Ba2CeNbN4 (barium cerium niobium nitride) (P4/nmm, No. 129) / r2SCAN meta-GGA / crystal density 6.18 g/cc / ΔE vs. competing phases 94 meV/atom / cohesive energy of the solid 5.48 eV/atom / DOS at EF 0.17 per eV per atom